{"formula": "In6TeO12", "sg": "R-3", "xc": "hybrid DFT (HSE06)", "net magnetic moment [μB per atom]": 0.00}
{"formula": "K2Au2TeSe", "sg": "Pmmn", "xc": "DFT (PBE)", "net magnetic moment [μB per atom]": 0.00}
{"formula": "BeMoO4", "sg": "C2221", "xc": "DFT (r2SCAN)", "net magnetic moment [μB per atom]": 0.00}
{"formula": "N5S5Cl", "sg": "C2/c", "xc": "r²SCAN+D4", "net magnetic moment [μB per atom]": 0.00}
{"formula": "K3Te2Se", "sg": "P-62m", "xc": "r²SCAN+rVV10", "net magnetic moment [μB per atom]": 0.00}
{"formula": "Cu2Cd3Ni2O8", "sg": "C2/m", "xc": "DFT (r2SCAN)", "net magnetic moment [μB per atom]": 0.00}
{"formula": "EuIrSi3", "sg": "I4mm", "xc": "DFT (PBE)", "net magnetic moment [μB per atom]": 0.00}
{"formula": "CrFeAs", "sg": "P-62m", "xc": "DFT (r2SCAN)", "net magnetic moment [μB per atom]": 0.38}
{"formula": "Li4NF", "sg": "C2/c", "xc": "DFT (r2SCAN)", "net magnetic moment [μB per atom]": 0.00}
{"formula": "Ca2Cu2Ga", "sg": "Immm", "xc": "DFT (r2SCAN)", "net magnetic moment [μB per atom]": 0.00}
{"formula": "Li2FeS2", "sg": "P3m1", "xc": "DFT (PBE)", "net magnetic moment [μB per atom]": 0.00}
{"formula": "KNa2BiCl6", "sg": "R3", "xc": "HSEsol", "net magnetic moment [μB per atom]": 0.00}
{"formula": "Y3Au3Bi4", "sg": "I-43d", "xc": "DFT (r2SCAN)", "net magnetic moment [μB per atom]": 0.00}
{"formula": "La2CrVO6", "sg": "C2/m", "xc": "r²SCAN+U", "remark": "the magnetic order is undecided", "net magnetic moment [μB per atom]": 0.10}
{"formula": "LiLuPtIn", "sg": "F-43m", "xc": "DFT (PBEsol)", "net magnetic moment [μB per atom]": 0.00}
{"formula": "NaCaMn2O4", "sg": "C2/m", "xc": "DFT (r2SCAN)", "remark": "the magnetic order is undecided", "net magnetic moment [μB per atom]": 0.12}
{"formula": "LiBO2", "sg": "Pna21", "xc": "hybrid DFT (HSE06)", "net magnetic moment [μB per atom]": 0.00}
{"formula": "Cs2BaCaCl6", "sg": "Fm-3m", "xc": "hybrid DFT (HSE06)", "net magnetic moment [μB per atom]": 0.00}
{"formula": "K3AlO3", "sg": "C2/m", "xc": "DFT (r2SCAN)", "net magnetic moment [μB per atom]": 0.00}
{"formula": "K2IrTa2O9", "sg": "P-3m1", "xc": "DFT (r2SCAN)", "net magnetic moment [μB per atom]": 0.00}
{"formula": "Zr3Pd2CuAl3", "sg": "P-62m", "xc": "DFT (r2SCAN)", "net magnetic moment [μB per atom]": 0.00}
{"formula": "FeSbO4", "sg": "P-421m", "xc": "r²SCAN+U", "net magnetic moment [μB per atom]": 0.00}
{"formula": "Mn2AlIrO6", "sg": "R3", "xc": "r²SCAN+U", "net magnetic moment [μB per atom]": 0.80}
{"formula": "NaCdCl3", "sg": "R-3", "xc": "r²SCAN+rVV10", "net magnetic moment [μB per atom]": 0.00}